First-principles data

At the DFT-r2SCAN level, magnesium-doped wurtzite ZnS (4.17% of cation sites) (zero stress, single Zn46Mg2S48 SQS, homogeneous polarization switching via the nonpolar h-BN-like phase) shows a spontaneous polarization (half the charge switched along c) of 63.2 μC/cm².
At the DFT-PBEsol level, wurtzite AlN with O on 6.25% of the anion sites and compensating vacancies on 2.08% of the cation sites ((0001) film at -1% biaxial strain, Al47N45O3 cell, uniform polarization reversal through the layered hexagonal structure) shows a spontaneous polarization (half the charge switched along c) of 134.5 μC/cm².
At the r²SCAN+rVV10 level, yttrium-doped wurtzite AlN (33.3% of cation sites) ((0001) epitaxial film, biaxial strain of +2%, alloy modelled by one Al32Y16N48 SQS, spatially uniform P reversal passing through hexagonal BN-like layers) shows a spontaneous polarization (half the charge switched along c) of 94.1 μC/cm², a mean travel of the anions relative to the cations of 0.982 Å and an effective charge of an anion over its travel of -3.05 e.
At the DFT-r2SCAN level, yttrium-doped wurtzite AlN (8.33% of cation sites) ((0001) epitaxial film, biaxial strain of -3%, alloy modelled by one Al44Y4N48 SQS, spatially uniform P reversal passing through hexagonal BN-like layers) shows a spontaneous polarization (half the charge switched along c) of 142.0 μC/cm².
At the DFT (LDA) level, hexagonal wurtzite AlN having Mg on 18.8% of its cation sites and compensating vacancies on 6.25% of its N sites (zero stress, single Al39Mg9N45 SQS, homogeneous polarization switching via the nonpolar h-BN-like phase) shows a spontaneous polarization (half the charge switched along c) of 112.0 μC/cm².
According to r²SCAN+rVV10, wurtzite Al0.67Sc0.33N with Y on 16.7% of the cation sites ((0001) film at +1% biaxial strain, one quasi-random Al24Sc16Y8N48 cell, uniform polarization reversal through the layered hexagonal structure) has a spontaneous polarization (half the charge switched along c) of 81.4 μC/cm², a mean travel of the anions relative to the cations of 0.823 Å and an effective charge of an anion over its travel of -3.12 e.
According to DFT-PBEsol, wz-ZnO with Al and compensating vacancies on 4.17% and 2.08% of the cation lattice sites, respectively (zero stress, single Zn45Al2O48 SQS, homogeneous polarization switching via the nonpolar h-BN-like phase) has a spontaneous polarization (half the charge switched along c) of 85.6 μC/cm².